According to r2SCAN meta-GGA, O interstitial in an amorphous In-Zn mixed oxide (In:Zn = 2:1 by moles of metal) (at a site where it rests at charge 0 as a peroxide ion, with O bonded to In at 2.18 Å, In at 2.28 Å, In at 2.38 Å, In at 2.59 Å, and O bonded to In at 2.23 Å, In at 2.33 Å, In at 2.49 Å) (remark: a learned potential made the glass; not checked against measurements, and a related check on crystals missed; the RPA puts such levels lower in energy; one site in one model) has a transition level below conduction band (0/-2) of 0.56 eV.
At the ωB97X-D3(BJ) level, gaseous InOBr⁺ (doublet, rearranged, cation of: bromooxoindium) shows a Hirshfeld charge on the In atom of 0.79 e, a Hirshfeld charge on the O atom of -0.21 e, a Hirshfeld charge on the Br atom of 0.42 e, a Hirshfeld spin population on the In atom of 0.01, a Hirshfeld spin population on the O atom of 0.52 and a Hirshfeld spin population on the Br atom of 0.47.
According to r2SCAN+rVV10, the reaction SiMe3(NMe2) → SiMe3* + NMe2* (SiMe3(NMe2) = (dimethylamino)trimethylsilane) on 1 ML H(fcc)/Ru(0001) (1.01 nm² cell) (remark: not checked against measurements) has a reaction energy (from the separated reactants to the adsorbed products) of 0.70 eV.
At the ωB97M-V//ωB97X-D3(BJ) level, the reaction MoSCl(g) + e⁻ → MoCl⁺(g) + S⁻(g) + e⁻ (remark: not checked against measurements; unsure, as CCSD(T) disagrees) shows a thermochemical threshold energy at 0 K of 10.11 eV.
At the PBE0-D3(BJ)//ωB97X-D3(BJ) level, the gas-phase dissociation NbMe3 → NbMe2 + CH3 (remark: not checked against measurements) shows a bond dissociation energy at 0 K of 2.72 eV.
At the a collision-limit estimate on r2SCAN-D4//PBE0-D3(BJ) with Lindemann falloff level, the gas-phase reaction H2 → 2 H (remark: not checked against measurements) shows a log10 of an upper bound on the rate constant in s⁻¹ (300 °C, in 100 Pa of N2) of -31.3.
According to optB86b-vdW, a bilayer of WSSe (Se-W-S from the bottom) on MoSe2 in AbA BaB stacking (sites lettered from the bottom, anions in capitals, strained to a common lattice) (remark: not checked against measurements; sensitive to the choice of valence shells) has an interlayer spacing between the facing atomic planes of 3.194 Å.
According to r2SCAN+rVV10, the band of the bend of SiH bonded to three Si (mixed with the bend of H bonded to Ge and Si; 2 modes per cell) at the reacting site after the step GeH3* → GeH* + H2(g) (at two bonded surface atoms (Si-GeH3 and Si-H)) on otherwise H-passivated (110) surface of Si (1.3 nm² cell) (remark: not checked against measurements; this method's intensities are noisy on Si and Ge, and weak ones by twofold or more; the product may have lower forms) has an infrared intensity (per cell, field normal to the surface) of 1.6 km/mol.
According to scalar-relativistic ωB97M-V, the Si + Re system (two neutral atoms in free space) (lowest electronic state found, relative to the separate atoms) (remark: not checked against measurements; lacks spin-orbit coupling, which matters here) has an interaction energy (1.5 Å apart) of 10.57 eV, an interaction energy (1.6 Å apart) of 5.358 eV, an interaction energy (1.8 Å apart) of -0.210 eV and an interaction energy (2 Å apart) of -2.267 eV.
According to rev-vdW-DF2//r2SCAN+rVV10, SiMe3(NMe2) adsorbed on fluorinated wurtzite ZnO(10-10), with 11.9 F per nm² (coverage 0.75 per nm², intact) (remark: not checked against measurements; the surface is metastable, as it has a lower form; a bond of the surface opens) has an adsorption energy (negative if bound) of -1.44 eV.
At the r2SCAN with HSE06 band edges level, the point defect Fe$_{\mathrm{i}}$ in monoclinic zirconium(IV) oxide (in the growth that favours it most, with chemical potentials relative to the elements of 0 eV for Fe) (remark: a lower state may be missing; an unsure finite-size correction; not checked against measurements) shows a formation energy with Fermi level at valence band top (charge +4) of -6.58 eV.
According to PBEsol ΔSCF on r2SCAN+rVV10 geometries, an I atom (in I3Si; bonded to Si, and to Al of the surface; one of 2 alike) of reacted SiI4 (split into I3Si (on Al and O) and I (on Al)) on clean α-Al$_{2}$O$_{3}$(0001) (coverage 0.73 per nm²) (remark: not checked against measurements; other products may be lower) has a core-level I 3d5/2 binding-energy shift (relative to I bonded to Si in gaseous SiI4) of -0.57 eV.
According to HSE06-D3(BJ)//r2SCAN+rVV10, the etch step *NH + HCl(g) → Cl (on 1 H) + *NH-H (HCl splitting its H-Cl bond) on AlN(10-10), with one F on each top Al and one H on each top N (0.93 nm² cell) has a theoretical gap of the thin slab with its surface states (before the step) of 6.05 eV, a highest occupied level of the slab (before the step, relative to vacuum) of -9.18 eV and a lowest unoccupied level of the slab (before the step, relative to vacuum) of -3.14 eV.
At the r2SCAN+rVV10 level, a C atom (bonded to 2 H, C and In; one of 2 alike) of intact adsorbed InEt3 on bare amorphous InGaZnO4 (coverage 0.86 per nm²) (remark: one small patch, and a learned potential made the glass; at best metastable, as a reacted form is lower) shows a bond length C-H of 1.09 Å, a bond length C-C of 1.53 Å, a bond length C-In of 2.18 Å and a height above the adsorbate-free surface's top heavy atom of 2.9 Å.
At the transition-state theory on optB88-vdW//r2SCAN+rVV10 level, the reaction RuCp2 → Ru(C5H5)* + C5H5* (RuCp2 = bis(cyclopentadienyl)ruthenium) on clean TiN(100) (1.16 nm² cell, gas at 10 Pa) (remark: r2SCAN+rVV10 missed its lab check on sticking probabilities; a structure isn't fully relaxed; with estimated vibrations) shows a log10 of the rate constant of the reaction from the adsorbed state in s⁻¹ (250 °C) of -6.8.
At the r2SCAN meta-GGA level, an O atom (bonded to 2 In and 2 Zn; 3.85 Å from the defect) at an O vacancy (charge +2; the missing O was bonded to 3 In and 2 Zn; nearest metals In at 2.0 Å, In at 2.4 Å, Zn at 2.5 Å, Zn at 2.7 Å and In at 2.7 Å) in amorphous In-Zn oxide (In:Zn = 1:1) (remark: such values missed their lab check; a learned potential made the glass) shows a quadrupole coupling C_Q of ¹⁷O of 3.14 MHz and a field-gradient asymmetry η of 0.28.
According to HSE06 ΔSCF on r2SCAN+rVV10 geometries, a Hf atom (in Cl3Hf; bonded to 3 Cl, and to 3 O of the surface) of the adsorbed product of the step O-H* + HfCl4 → O-HfCl3* + HCl on 4H-SiC(0001) with each outermost Si capped by one OH (coverage 1.02 per nm²) (remark: not checked against measurements; an idealized termination; the product may have lower forms; less sure for a transition metal in a compound) has a core-level Hf 4f7/2 binding-energy shift (relative to Hf bonded to 4 Cl in gaseous HfCl4) of -2.47 eV.
At the ωB97M-V//ωB97X-D3(BJ) level, Nb(NH$_{2}$)$_{3}$⁺ → Nb(NH$_{2}$)$_{2}$⁺ + NH$_{2}$ (gas phase) (remark: not checked against measurements) shows a dissociation energy at 0 K of 4.46 eV.
According to scalar-relativistic MP2, the V + Cr system (two neutral atoms in free space) (lowest electronic state found, relative to the separate atoms) (remark: not checked against measurements; less sure, as one determinant describes the pair poorly) has an interaction energy (1.6 Å apart) of -2.287 eV.
According to transition-state theory on rev-vdW-DF2//r2SCAN+rVV10, the reaction SiH4 → SiH3* + H* on amorphous HfO$_{2}$ surface with an OH density of 6.7 nm⁻² (1.19 nm² cell, gas at 10 Pa) (remark: this method missed its lab check on sticking probabilities; a higher saddle may lie on the way; one patch of a glass that a learned potential made; other bonds change too; the product can fall back, so it assumes a further step that takes 1 s; the saddle covers only part of the step; with estimated vibrations) has a log10 of the net rate per site in s⁻¹, ignoring competing reactions (150 °C) of -17.9, a log10 of the net rate per site in s⁻¹, ignoring competing reactions (250 °C) of -16.9, a log10 of the net rate per site in s⁻¹, ignoring competing reactions (350 °C) of -16.2 and a log10 of the net rate per site in s⁻¹, ignoring competing reactions (450 °C) of -15.7.
At the PBE0-D3(BJ) level, the gas-phase reaction Sc(Me-amd)3 → Sc(CH3NC(CH3)NCH2)(Me-amd)2 + H (Me-amd: N,N'-dimethylacetamidinate) (remark: not checked against measurements) shows a reaction enthalpy at 298 K of 340.3 kJ/mol and a reaction entropy at 298 K and 1 bar of 102 J/(mol K).
According to transition-state theory on HSE06-D3(BJ)//r2SCAN+rVV10 (no better than guessing on published processes), the initial uptake of methylsilane with no inhibitor on Si0.5Ge0.5(100)-(2×1), with one Cl on each dimer atom versus amorphous SiO2 with 4.1 OH per nm² (precursor at 10 Pa) (remark: r2SCAN+rVV10 missed its lab check on sticking probabilities; first steps on ideal surfaces, not a film's selectivity; one patch of a glass that a learned potential made; the limits are for a further step that takes 1 s or no time; the slab has a lower form; this approach missed its lab check on selectivity) has a lower limit of log10 of the uptake rate on Cl-terminated SiGe over that on SiO2 (400 °C) of -7.6, a lower limit of log10 of the uptake rate on Cl-terminated SiGe over that on SiO2 (500 °C) of -8.3, a lower limit of log10 of the uptake rate on Cl-terminated SiGe over that on SiO2 (600 °C) of -8.8, a upper limit of log10 of the uptake rate on Cl-terminated SiGe over that on SiO2 (400 °C) of 0.5, a upper limit of log10 of the uptake rate on Cl-terminated SiGe over that on SiO2 (500 °C) of 0.5 and a upper limit of log10 of the uptake rate on Cl-terminated SiGe over that on SiO2 (600 °C) of 0.5.
According to ωB97M-V//ωB97X-D3(BJ), the gas-phase electron-impact dissociative ionization SiF$_{2}$(NiPr$_{2}$) + e⁻ → NiPr$_{2}$⁺ (rearranged) + SiF$_{2}$ + 2e⁻ (remark: not checked against measurements) has a thermochemical threshold energy at 0 K of 6.91 eV.
According to scalar-relativistic r2SCAN, the Sc + Pt system (two neutral atoms in free space) (lowest electronic state found) has an energy of the next electron configuration found above the lowest (0.3 Å apart) of 0.71 eV, an energy of the next electron configuration found above the lowest (0.35 Å apart) of 0.02 eV, an energy of the next electron configuration found above the lowest (0.5 Å apart) of 0.21 eV, an energy of the next electron configuration found above the lowest (0.6 Å apart) of 0.13 eV, an energy of the next electron configuration found above the lowest (1 Å apart) of 1 eV and an energy of the next electron configuration found above the lowest (1.1 Å apart) of 0.81 eV.
According to HSE06 on r2SCAN+rVV10 geometries, wurtzite Al$_{0.75}$Sc$_{0.25}$N containing 8.33 at.% gallium relative to total cations ((0001) film at +3% biaxial strain, one quasi-random Al32Sc12Ga4N48 cell, uniform polarization reversal through the layered hexagonal structure) (remark: not checked against measurements) has a switching barrier of 127.8 meV per formula unit.
According to scalar-relativistic PBE0, the Ag + Cd system (two neutral atoms in free space) (lowest electronic state found, relative to the separate atoms) (remark: not checked against measurements) has an interaction energy (2.4 Å apart) of -0.136 eV and an interaction energy (2.6 Å apart) of -0.404 eV.
At the r2SCAN meta-GGA level, an O atom (bonded to 3 In; 3.08 Å from the defect) at an O vacancy (charge +2; the missing O was bonded to 4 In; nearest metals In at 2.2 Å, In at 2.4 Å, In at 2.4 Å, In at 2.7 Å and In at 4.0 Å) in amorphous In$_{2}$O$_{3}$ (a-In$_{2}$O$_{3}$) (remark: such values missed their lab check; a learned potential made the glass) shows a quadrupole coupling C_Q of ¹⁷O of 4.66 MHz and a field-gradient asymmetry η of 0.27.
According to B3LYP-D4/C-PCM, nucleophilic cleavage of the Ge–H bond in GeH(GeH$_{3}$)$_{2}$–H (a cluster model for Ge) by the F⁻ anion in aqueous media (no further explicit waters, etchant at 1 mol/L, direct path with no adduct) (remark: this method missed its lab check; rough, as its top isn't a saddle; with so few waters the separated reactants lie too high, so the etchant seems too reactive; ωB97M-V's barriers for Ge and SiGe are far above those from measured etch rates) has a Gibbs energy rise at 25 °C (between the two points that set ωB97M-V's barrier) of 138.5 kJ/mol.
At the HSE06 (relaxed in HSE06) level, the fluorine-on-oxygen substitutional defect in amorphous indium-gallium-zinc oxide (In:Ga:Zn molar ratio of 1:1:2) (at an O site originally bonded to Ga at 1.82 Å, Zn at 1.96 Å, Zn at 1.97 Å) (remark: a learned potential made the glass; not checked against measurements; one site in one model) shows a transition level below conduction band (+1/-1) of -0.94 eV.
At the ωB97M-V//ωB97X-D3(BJ) level, the unimolecular decomposition SnHBr⁻ → Br + SnH⁻ in vacuum (remark: not checked against measurements) shows a dissociation energy at 0 K of 3.62 eV.
At the r2SCAN meta-GGA level, the point defect Pd$_{\mathrm{Al}}$ in zinc-blende aluminium arsenide [F$\bar{4}$3m] (remark: the spin is unsure) shows a unpaired electrons (charge -2) of 1 and a local moment on the Pd atom (charge -2, in its PAW sphere) of 0.38 μB.
According to r2SCAN+rVV10, tris(dimethylamino)silane adsorbed on a full inhibitor layer of (dimethylamino)trimethylsilane (bound by SiMe3(NMe2) → SiC5H14N* + ½ H2; 2.0 per nm²) on bare W(110) (1.48 nm² cell) has a shortest distance from the molecule's N to an inhibitor's H of 2.62 Å, a height of the precursor's Si above the undisturbed layer's top heavy atom of 1.3 Å and a net Bader charge of the adsorbed molecule of 0.01 e.